Q: What does r2SCAN on r2SCAN+rVV10 geometries give for a Cl atom (bonded to Si, and to Ir of the surface) of intact adsorbed SiMe2Cl2 on bare Ir(111) (coverage 0.98 per nm²) (remark: at best metastable, as a reacted form is lower)?
A: The ground-state QTAIM charge of Cl is -0.69 e, the Bader charge of Cl with the core hole (hole charge included) is -0.08 e and the increase in the adsorbate's Bader electron population with the core hole (an overestimate of the charge transfer) is 0.35.